Calculated properties

crystal	symmetry	case	functional	emission FWHM at 300 K for electron capture in charge state +1 [eV]
MgZn<sub>3</sub>Se<sub>4</sub>	P-43m	Ir<sub>Zn</sub>, an ordered alloy	DD-RSH-CAM	0.38